compound, system, theory, remark, length of the new Cl-Ge bond in the product [Å]
otherwise clean Si0.5Ge0.5(001)-(2×1) coherently strained to Si (−2.0% strain), "reaction BCl* → B* + Cl* (decomposition of an adsorbed fragment; the group's Cl moves to a surface Ge atom that is bonded to its site) bridging neighbouring atoms of two dimers in one row (Si and Si), 2.36 nm² supercell", r2SCAN+rVV10, "a state with two lone dangling bonds may have a lower, spin-polarized form; one random arrangement of the alloy; the reference surface relaxed to a lower form", 2.19